[HSE06] OsLiF6 in R-3, Cl-for-F substitution (ClF), 16.7% Cl: theoretical widest gap near the Fermi level = 2.914 eV, theoretical gap between filled and empty levels = 2.914 eV, net spin moment of the cell = 3 μB, largest spin moment on one atom = 1.683 μB
[PBEsol] Ba2Pd6GaAl in R-3, (11-20) surface, 10.0 Å film: work function = 3.72 eV
[LDA] CoScCs2Br6 (10-10) surface in P-3m1, 6.6 Å film: ionization potential = 3.17 eV
[r2SCAN] SnAg4Sc5 in P4/mmm: theoretical band gap = 0.00 eV